DFT results

| crystal | case | method | remark | BE(Ru 3d5/2) relative to the Fermi edge with single-line experimental calibration [eV] | Ru 3d5/2 BE shift from the substrate signal [eV] |
|---|---|---|---|---|---|
| Ru(0001)-(2×2) with 0.25 ML of O in hcp sites | surface Ru atom (bonded to 9 Ru, and to O of the adsorbate; 1.1 Å below the adsorbate-free surface's top heavy atom) beside intact adsorbed WOCl4, θ = 0.99 nm⁻² | PBEsol ΔSCF on r²SCAN+rVV10 geometries | its lab check passed, but had no case like this; at best metastable, as a reacted form is lower | 279.71 | -0.28 |